kyanite-type Al₂GeO₅, H interstitial, at the chemical potential limit most favorable to the defect by r2SCAN with HSE06 band edges → formation energy for EF in the middle of the band gap 0.89 eV
CaGe₄O₉ (space group No. 5) by r2SCAN with HSE06 band edges → p-type doping limit above the VBM 2.43 eV, n-type Fermi-level limit below the conduction band edge 0.44 eV